DFT results

Crystal, System, Method, Remark, Infrared intensity per cell for polarization perpendicular to the surface [km/mol]
otherwise H-covered Si(001)-2×1, "band of the Si-Cl stretch of Cl bonded to Si (the lower in wavenumber of 2 such; 2 modes per cell) at the reacting site after the step SiH2Cl2(g) → SiH2Cl* + Cl* (at the two atoms of one dimer (bare Si and bare C)), 2.4 nm² cell", r2SCAN+rVV10, "not checked against measurements; this method's intensities are noisy on Si and Ge, and weak ones by twofold or more; the product may have lower forms; less sure, as it couples to atoms that were held", 17